{"compound": "Sr5O4", "space_group": "I4/mmm", "method": "DFT-r2SCAN", "ΔE_f [eV/atom]": -2.38}
{"compound": "NbBe12", "space_group": "I4/mmm", "method": "DFT-r2SCAN", "compression modulus [GPa]": 137, "experiment": "bulk modulus 177 GPa (D2b)"}
{"compound": "VMgSe2", "space_group": "Pmma", "method": "r²SCAN+rVV10", "ΔE_f [eV/atom]": -1.25}
{"compound": "ReSi18N30H11", "space_group": "P1", "method": "DFT-r2SCAN", "volume [A^3/atom]": 10.3}